First-principles data

diffusion of the pair of substitutional Cl and a vacancy on Ni sites along the Σ5 (210)[001] symmetric tilt grain boundary in CsCl-type NiAl by RPBE (remark: not checked against measurements; a lower path may exist) => migration barrier (along [001]) 1.47 eV, migration barrier (along [1-20]) 2.43 eV, migration barrier in the easiest direction minus the bulk's -1.11 eV, migration barrier in the easiest direction minus the bulk's, plus the segregation energy -2.64 eV